HSE06 gives an O atom (bonded to 2 Si at 1.62 to 1.64 Å with an angle of 144°; 4.1 Å from the defect's centre; 0.6 Å into the amorphous SiO2 from the interface) at a Si vacancy with added H (charge 0; spin moment 1 μB; 3.0 Å into the Si from the interface) in a stack of Si(001) with an overlayer of SiO2 (model 3) (remark: one small model of the interface; atoms move off their sites) a q_IAO(O) in the ground state of -0.90 e.
HSE06 gives an O atom (bonded to 1 Si at 1.61 Å and 1 Zr at 2.04 Å with an angle of 104°; 4.4 Å from the defect's centre; 0.3 Å into the amorphous SiO2 from the interface) at an O vacancy with 2 Al in place of Zr and Hf beside it (charge -2; 0.8 Å into the orthorhombic Hf0.5Zr0.5O2 from the interface) in a stack of layer of (100)-oriented o-Hf0.5Zr0.5O2 with an amorphous SiO2 underlayer (remark: one small model of the interface; the alloy is an ordered stand-in; includes a wider rearrangement of the stack; atoms move off their sites) a q_IAO(O) in the ground state of -0.85 e.